At the PBEsol on r2SCAN+rVV10 geometries level, Sr- and O-deficient SrZrO₃ perovskite (1 V_Sr and 1 V_O in 8 formula units) (lowest arrangement found, stress-free, space group Pm, pseudocubic axes a ≤ b ≤ c) (remark: this method missed its lab check) shows a clamped-ion permittivity ε∞,a of 4.53, a b-axis optical permittivity of 4.58 and an optical permittivity ε∞ along c of 4.40.

According to r²SCAN, missing O atom near the interface of amorphous ZrO₂ with amorphous Al₂O₃ (5.4 Å into the amorphous ZrO2 from interface 1, total charge 0, reaction: the O vacancy + H2 → 2 H on its cations) (remark: one path at one site in one model; the H2 is bound to the site; not checked against measurements) has a ΔEFS vs. neutral site + H₂(g) of -1.54 eV.

According to rev-vdW-DF2, the reaction NiCp(NO)* → Ni(cyclo[CCHCHCHCH])(NO)* + H* on Ni/Si-terminated NiSi(111) precovered with 4.3 I per nm² (1.16 nm² cell) (remark: this method missed its lab check on clean surfaces' barriers; the barrier may be too high, as the path starts above the reactants' lowest state; the layer rearranges into a higher form than its reference, and a lower one may exist) has an ETS − E(gas-phase reactant) of 0.07 eV and an ETS(covered) − ETS(clean), both relative to the gas phase of 1.18 eV.

According to r²SCAN, a freestanding 4.71 nm thick membrane with (010) surface orientation, made of orthorhombic zirconium disilicide (space group Cmcm, no. 63) (31 atomic layers, both faces Si-terminated and cut 2.14 Å above the next Zr layer) (remark: this method missed its lab check on elements' work functions) has an electron work function of 5.37 eV.

At the r2SCAN ΔSCF level, a La-on-Zr substitution next to an Al-on-Zr substitution (La_{Zr}–Al_{Zr}) in monoclinic zirconium(IV) oxide (space group P2₁/c, no. 14) (charge -2, atom: O with 1 Al at 1.84 Å, 1 Zr at 2.07 Å and 1 La at 2.32 Å, 1.8 Å from the defect) (remark: such values missed their lab check) shows a ΔEB(O 1s) relative to the same site in the perfect lattice of -0.89 eV, an O 1s core-level binding energy shift relative to the average over O sites in the perfect crystal of -1.11 eV, an O 1s BE shift due to initial-state effects, relative to the same lattice site in the pristine bulk of -1.08 eV and a final-state contribution to the O 1s core-level shift relative to the same site in the perfect crystal of 0.19 eV.

According to ωB97X-D3(BJ), the transition state of the gas-phase protolysis SiCl(CH3)3 + HI → SiClI(CH3)2 + CH4 (singlet path) has an imaginary-mode wavenumber (magnitude) of 265 cm^-1, an additional inter-reactant Si–H bond distance of 1.84 Å, a Si-H Mayer bond order (extra bond between the reactants) of 0.18 and a net charge of the first reactant fragment from Hirshfeld population analysis of 0.32 e.

At the HSE level, a Zr-on-Ga substitution (Zr_{Ga}) in gallium monoarsenide (charge 0, spin 1/2, about D2 symmetry, nucleus: As with 4 Ga at 2.44 to 2.45 Å, 6.22 Å from the atom with the most spin, mean of 4 alike) (remark: the isotropic part lacks core polarization; in a test radical the isotropic part was over 25% off the all-electron value) shows a ⁷⁵As hyperfine principal component A1 (ordered by increasing magnitude) of 8.01 MHz, an intermediate-magnitude principal value of the ⁷⁵As hyperfine tensor of 8.26 MHz and a principal HFCC A(⁷⁵As), greatest in magnitude of 10.7 MHz.

According to r²SCAN, an O atom (bonded to 1 In and 2 Ga; to 2 In and 2 Ga without the defect; 2.53 Å from the defect) at interstitial H (charge -1; as H on metal; nearest metals In at 1.7 Å, In at 2.7 Å, In at 2.9 Å, In at 3.3 Å and In at 3.4 Å) in amorphous In-Ga oxide (In:Ga = 2:1) (remark: not checked against measurements; a learned potential made the glass; usually not the lowest form at this charge; includes a lasting rearrangement of the glass; without the cell's charged background, about 0.2 eV higher per unit of positive charge; with the core hole its sign may differ) has an O 1s binding energy shift in the initial-state approximation, relative to the O mean in the pristine film of 0.51 eV and an initial-state contribution to the O 1s binding energy shift, referenced to the same atom with no defect present of -0.35 eV.

At the LAK on r2SCAN geometries level, an O atom (bonded to 2 In, 1 Ga and 1 Zn; 3.69 Å from the defect) at interstitial H (charge +1; as a hydroxyl; nearest metals Zn at 2.5 Å, Zn at 2.6 Å, In at 2.8 Å, In at 2.8 Å and In at 3.2 Å) in In-Ga-Zn oxide (amorphous, 2:1:2 metal atomic ratio) (remark: such values missed their lab check; a learned potential made the glass; includes a lasting rearrangement of the glass; the sign means little, as η is near 1) shows a nuclear quadrupole coupling constant C_Q of ¹⁷O of 2.00 MHz.

According to r²SCAN, a single H trapped at an O vacancy in amorphous In–Y–O with an In:Y cation ratio of 5:1 (Fermi level at the conduction band minimum, against ½O2 and ½H2) (remark: a learned potential made the glass; not checked against measurements; some of its traps are shallow in r2SCAN, and may ionise in a larger cell) has a std. dev. of formation energy over sites, q = -1 of 0.39 eV.

At the HSE level, B on Ga's site next to Fe on Ga's site in wurtzite GaN (space group P63mc) (charge -1, spin 2, about C1 symmetry, nucleus: Ga with 4 N at 1.91 to 1.97 Å, 3.19 Å from the atom with the most spin) (remark: the isotropic part lacks core polarization) shows an isotropic hyperfine parameter a(⁶⁹Ga) of 8.35 MHz and a dipolar hyperfine coupling T(⁶⁹Ga) (A∥ = A_iso + 2T) of 0.59 MHz.

At the HSE06 on r2SCAN geometries level, an O atom (bonded to 1 In and 3 Zn; 3.08 Å from the defect) at an O vacancy holding one H (charge -1; as H on metal; the missing O was bonded to 3 In and 1 Zn; nearest metals In at 2.2 Å, In at 2.2 Å, Zn at 2.3 Å, In at 2.3 Å and In at 3.1 Å) in amorphous indium-zinc oxide (1:2 In:Zn) (remark: such values missed their lab check; a learned potential made the glass; it may ionize in a larger cell; metals trap two of the electrons, and in HSE06 such forms are almost never as stable as charge +1) shows a nuclear quadrupole coupling constant C_Q of ¹⁷O of -2.41 MHz.

At the r2SCAN+rVV10 level, the ligand transfer F* + Si(CH3)3(NMe2) → NMe2* + SiF(CH3)3, which hands NMe2 to a top Si atom (originally bonded to 3 O and 1 F) on a-SiO₂ surface, F surface density 4.1 nm⁻² (1.45 nm² cell) (remark: one patch of a glass that a learned potential made; the surface is metastable, as it has a lower form) shows a net Bader charge on the reacting F atom at the saddle point of -0.89 e and a net Bader charge on the reacting N atom at the saddle point of -1.54 e.

According to HSE06 (relaxed in HSE06), an O vacancy in amorphous In-Ti oxide (In:Ti = 5:1) (Fermi level at the conduction band minimum, against ½O2) (remark: a learned potential made the glass; not checked against measurements; single trapped electrons weren't searched, and may be lower in hybrids; some of its traps are shallow in r2SCAN, and may ionise in a larger cell) has a std. dev. of formation energy over sites, q = 0 of 0.63 eV.

According to harmonic transition-state theory on rev-vdW-DF2, the reaction Si2H6* → SiH3SiH2* + H* on Co/Si-terminated CoSi(100) precovered with 2.6 acac per nm² (1.56 nm² cell, acac: acetylacetonate) (remark: this method missed its lab check on clean surfaces' barriers) has a 300 °C reverse rate constant per site at unit coverages, log10(k/s⁻¹) of 7.5 and a decadic logarithm of the reactive sticking coefficient at 300 °C in the absence of blocking by the layer of -1.8.

At the GGA-PBEsol level, the band of the O-H stretch of OH bonded to two Al (the lower in wavenumber of 2 such; one mode per cell) at the reacting site before the step O-H* + Ru(EtCp)2 → O-Ru(EtCp)* + EtCpH on hydroxylated α-Al2O3(0001), with 15.3 bridging OH per nm² (1.4 nm² cell) (remark: not checked against measurements) shows an infrared intensity I⊥ (per cell, field perpendicular to the surface plane) of 6.8 km/mol.